Calculated properties

compound & space group & functional & remark & enthalpy of mixing ΔH$_{mix}$ from the C2/m end members Ba$_2$Li$_2$HfS$_5$ and Ba$_2$Ag$_2$HfS$_5$ [meV atom⁻¹] \\
\hline
Ag1 Ba4 Hf2 Li3 S10 & P1, triclinic & PBEsol & doubtful: the cell and its end members may not have kept one structure & -0.230 \\